formula & theory & log₁₀ of the forward rate constant k$_f$ (s⁻¹) at 200 °C & log₁₀ of the forward rate constant k$_f$ (s⁻¹) at 300 °C & log₁₀ of the forward rate constant k$_f$ (s⁻¹) at 400 °C & base-10 logarithm of the per-site reverse rate constant in s⁻¹ at 300 °C and unit coverages \\
\hline
PH* + * → H* + P* on Al-terminated θ-CuAl$_2$(001), with * a surface site & harmonic transition-state theory on RPBE//rev-vdW-DF2 & 10.2 & 10.7 & 11.0 & 6.9 \\